α-cristobalite SiO$_{2}$(101) surface with 4.9 single silanol groups per nm², C atom (in C4H9Cl2HfO; bonded to 3 H and C; one of 3 alike) of the adsorbed product of the step O-HfCl3* + tBuOH → O-HfCl2(OtBu)* + HCl (earlier: HfCl4 binds at O-H and loses Cl as HCl), at a coverage of 0.61/nm²
functional: r2SCAN ΔSCF on r2SCAN+rVV10 geometries
remark: not checked against measurements; the product may have lower forms
core-level C 1s binding-energy shift (relative to C bonded to 3 H and C in gaseous tBuOH): -0.38 eV
initial-state part of the C 1s shift (relative to C bonded to 3 H and C in gaseous tBuOH): 0.34 eV